Simulation summary

amorphous In-Zn oxide (In:Zn = 5:1), O atom (bonded to 3 In and 1 Zn at 1.95 to 2.43 Å), defect-free, quenched sample 1
functional: LAK on r2SCAN geometries
remark: such values missed their lab check; a learned potential made the glass
quadrupole coupling C_Q of ¹⁷O: 3.45 MHz

clean W(110) surface, reaction Hf(OiPr)4 → Hf(OiPr)3* + OiPr* (Hf(OiPr)4 = tetraisopropoxohafnium), cell footprint 1.48 nm², gas pressure set to 10 Pa
functional: transition-state theory on optB88-vdW//r2SCAN+rVV10
remark: r2SCAN+rVV10 missed its lab check on sticking probabilities; a lower path may exist
log10 of the rate constant of the reaction from the adsorbed state in s⁻¹ (250 °C): 8.5